hafnium antimonide HfSb2 (space group I4/mcm, tetragonal), (110)-oriented surface by r2SCAN+rVV10 -> specific surface energy 1.26 J/m2
indium gallium iodide InGaI3 (space group P2_1/c, monoclinic), (110)-oriented surface by r2SCAN+rVV10 -> specific surface energy 0.14 J/m2
sphalerite-type CdTe, (211)-oriented surface by r2SCAN+rVV10 -> specific surface energy 0.50 J/m2
Mo-Ni-Pt compound Mo4NiPt3 (space group Pmmn, orthorhombic), (100)-oriented surface by r2SCAN -> specific surface energy 2.51 J/m2
Zr3Nb2Ga3C (space group P63/mcm), (10-10) surface by r2SCAN -> specific surface energy 1.89 J/m2
actinium iron aluminum oxide Ac3FeAl2O9 (space group C2/m, monoclinic), (20-1)-oriented surface by r2SCAN+U -> specific surface energy 1.48 J/m2
Ca2RhNbO6 (space group P21/c), (110) surface by r2SCAN -> specific surface energy 1.47 J/m2
lead platinum tin oxide Pb3Pt2Sn3O16 (space group P2, monoclinic), (11-1)-oriented surface by r2SCAN (remark: may be polar) -> specific surface energy 1.32 J/m2
barium gold bromide Ba4Au2Br (space group R-3m, rhombohedral), (0001)-oriented surface by r2SCAN+rVV10 -> specific surface energy 0.24 J/m2
Zr6ReZn5 (space group Cmmm), (021) surface by r2SCAN -> specific surface energy 1.90 J/m2
Cs2HfO3 (space group Pnma), (101) surface by r2SCAN+rVV10 -> specific surface energy 0.26 J/m2
Nb-Co-Ni-Sn compound Nb4Co3NiSn4 (space group P-43m, cubic), (110)-oriented surface, no spin by r2SCAN -> specific surface energy 1.94 J/m2